DFT results

According to r2SCAN+rVV10 with HSE06 band edges, In vacancy in InSiTe [R-3m] (in the growth that favours it most) has a defect formation energy at mid-gap of 1.33 eV.